Computed values

Compound; Symmetry; System; Theory; Remark; Surface energy σ [J/m^2]
eulytine (Bi4Si3O12); -; (110) surface plane; r²SCAN; -; 0.85
Sc3Zr4Ir4Cu3Sn3Sb4; #5; (101) surface plane; r²SCAN; may be polar; 1.73
Sr3TeS2; #164; (01-12) surface plane; r2SCAN+rVV10; -; 0.48
Mg6Hf9N16; #12; (10-5) surface plane; r²SCAN; -; 1.42
Sc2Os3Al; #194; (10-13) surface plane; r²SCAN; -; 2.18
Li4La2BeSiO8; #111; (103) surface plane; r²SCAN; -; 1.01
Pt2Zn; #62; (013) surface plane; r²SCAN; -; 1.59
RhTa7Nb7ReO40; #8; (110) surface plane; r²SCAN; may be polar; 0.78
pyrite-type PdSb2; -; (211) surface plane; r²SCAN; -; 0.83
Bi3B4Br5; #1; (101) surface plane; r2SCAN+rVV10; perhaps lowered by a distortion; 0.19
K2BaGe4B14N14; #143; (0001) surface plane; r²SCAN; -; 0.04
K3Gd3O5NH; #8; (131) surface plane; r²SCAN; -; 0.55
Hf3SiO8; #215; (111) surface plane; r2SCAN+rVV10; -; 1.73
HgSnSCl2; Cmcm; (001) surface; r²SCAN; -; 0.19
TaWSi4; P6422; (11-23) surface; r²SCAN; -; 2.17
Zr6C2N; #12; (10-1) surface plane; r²SCAN; -; 1.71
Ru4ZnSi3; #123; (112) surface plane; r²SCAN; -; 1.97
Li4Sc3Zr7Ir8Cu3Sn6Sb4; #8; (20-1) surface plane; r²SCAN; may be polar; 1.68
Sc4Os3In; P4/mmm; (310) surface; r²SCAN; -; 1.88
CuTcO4; #33; (111) surface plane; r2SCAN+U+rVV10; -; 0.35
Hf2ON2; #1; (1-31) surface plane; r2SCAN+rVV10; -; 1.74
NiPdGe; #194; (0001) surface plane, non-spin-polarized; GGA-PBEsol; -; 1.35
Ba3AgCdS3F3; #21; (201) surface plane; r²SCAN; -; 0.55
Zr4Mn3Fe3Co2; #38; (100) surface plane; r²SCAN; -; 2.08
Al3V3O8; #160; (01-12) surface plane; r²SCAN; may be polar; 1.88
V5Mn4Fe2; #139; (100) surface plane; r²SCAN; -; 2.37
SrCo2F6; #8; (111) surface plane; r²SCAN; -; 0.59
Ta4MnSi3; #140; (114) surface plane; r²SCAN; -; 2.63
ZnBe3Te4; #160; (11-20) surface plane; r2SCAN+rVV10; -; 0.49
Y2GeO5; C2/c; (111) surface; r²SCAN; -; 1.14
MgGaAl; #62; (112) surface plane; r²SCAN; -; 0.78
ErMgAg; #189; (21-30) surface plane; r²SCAN; -; 1.13